Simulation summary

With vdW-DF-C09, we obtain for a (010)-oriented surface of Zn4CdSe3Te2 (Imm2, orthorhombic) (film 8.4 angstroms in thickness) a conduction band minimum below the vacuum level of 3.8 eV.

With DFT-HSE06, we obtain for PbSb2O6-type CaSb2O6 (P-31m) a directionally averaged hole effective mass (harmonic mean) of 3.410 m₀.

Calculations on GaCuLaCa (F-43m, cubic) with PET-MAD-S 1.6 (machine-learned potential) yield a volume per atom of 24 Å3/atom.

With r2SCAN+SOC, we obtain for a sulfur dopant on a selenium site in Nb5Se4 (I4/m, tetragonal) (1/12 substitution) a D(E) averaged from about 0.4 eV below to about 0.4 eV above EF of 0.524 states/eV per atom.

With DFT-HSE06, we obtain for the (010) surface of Sc4HfN5 (Immm) (4.5 Å film) a calculated E_gap of 0.0 eV.

Calculations on a sulfur dopant on a bromine site (6-fold site) in BaLi2CsBr5 (P4/mmm, tetragonal) (1/20 substitution) with DFT-r2SCAN yield a total magnetization of the cell of 1 μB and a maximum spin magnetic moment on a single atom of 0.627 μB.

With r2SCAN+D3(BJ), we obtain for a (100)-oriented surface of GaIn2As3 (Cmc2_1, orthorhombic) (film 4.1 angstroms in thickness) a specific surface energy of 0.6 J/m².

With DFT-HSE06, we obtain for Pb substituting for Al (site 6 of 7) in InAl7P2As6 (Pm) (1 in 14) (remark: doubtful: it includes the strain energy of another functional's geometry) an energy of substitution of 2.4 eV.